With r²SCAN, we obtain for tetragonal Mo3HfCN3 (P4mm) an electronic DOS in a window of about ±0.2 eV centered on the Fermi energy of 0.590 states/eV per atom. With HSE06, we obtain for rhombohedral SrNiAuAg (R3m) an electronic DOS in a window of about ±0.2 eV centered on the Fermi energy of 0.359 states/eV per atom and a ⟨vF⟩ of 7.355 10⁵ m/s. Calculations on Ga2AlNAs2 (P3m1) with LDA yield an electronic DOS in a window of about ±0.2 eV centered on the Fermi energy of 0.096 states/eV per atom. Calculations on Y2TiIn2 (Immm) with HSEsol yield an electronic DOS in a window of about ±0.2 eV centered on the Fermi energy of 0.301 states/eV per atom, a spin polarization P close to the Fermi level of 16.96 % and a largest single-site spin moment (m_max) of 1.444 μB. Calculations on tetragonal FeRh2In (P4/mmm) (at 6 GPa) with PBEsol yield an electronic DOS in a window of about ±0.2 eV centered on the Fermi energy of 0.839 states/eV per atom, a ⟨vF⟩ of 2.287 10⁵ m/s, a spin polarization P close to the Fermi level of -72.18 % and a largest single-site spin moment (m_max) of 3.202 μB. With PBEsol, we obtain for tetragonal LaAg2Al2 (I4/mmm) (+1.5% biaxial strain in the (110) plane, other dimensions held) an electronic DOS in a window of about ±0.2 eV centered on the Fermi energy of 0.667 states/eV per atom, a strain energy per atom of 5.369 meV atom⁻¹ and a mean biaxial stress (tension positive) of 2.609 GPa. With PBEsol, we obtain for tetragonal Hf4CoAl (I422) an electronic DOS in a window of about ±0.2 eV centered on the Fermi energy of 1.000 states/eV per atom, an isotropic shear modulus μ (Hill approximation) of 31.42 GPa, an isotropic Young's modulus in the Voigt–Reuss–Hill (VRH) scheme of 87.24 GPa, a c11 of 180.2 GPa, a c12 of 120.3 GPa and a c13 of 102.7 GPa. Calculations on SnHg4Se2Te3 (Cm) with PBEsol yield an electronic DOS in a window of about ±0.2 eV centered on the Fermi energy of 0.223 states/eV per atom, an isotropic shear modulus μ (Hill approximation) of 9.21 GPa, an isotropic Young's modulus in the Voigt–Reuss–Hill (VRH) scheme of 26.02 GPa, a ν_VRH of 0.413, a vL (polycrystal) of 2.712 km/s and a speed of sound (shear waves, polycrystal) of 1.044 km/s. With HISS, we obtain for MgAu3 (I4/mmm) (on the lattice of TiAu3) an electronic DOS in a window of about ±0.2 eV centered on the Fermi energy of 0.230 states/eV per atom and a ⟨vF⟩ of 15.58 10⁵ m/s. With LDA, we obtain for rock-salt ZrN (+3% uniaxial strain along [111]) an electronic DOS in a window of about ±0.2 eV centered on the Fermi energy of 0.315 states/eV per atom, a ⟨vF⟩ of 10.24 10⁵ m/s, a strain energy per atom of 10.90 meV atom⁻¹ and a uniaxial stress (tension positive) of 10.29 GPa. With r²SCAN, we obtain for Mg2Y3Sc (P4/mmm) an electronic DOS in a window of about ±0.2 eV centered on the Fermi energy of 1.367 states/eV per atom. With r2SCAN+rVV10, we obtain for tetragonal Sc2MoAl5 (I4mm) an electronic DOS in a window of about ±0.2 eV centered on the Fermi energy of 0.431 states/eV per atom.